Computed values

initially clean Ag(111) after adsorption of 6.9 I atoms per nm², 0.86 nm² cell by r²SCAN+rVV10 (remark: a rebuilt layer, which a real surface needn't reach; from a provisional projection) → mean I-Ag ICOHP (added I bonded to 5 Ag) -0.59 eV, mean I-Ag bond order ICOBI (added I bonded to 5 Ag) 0.11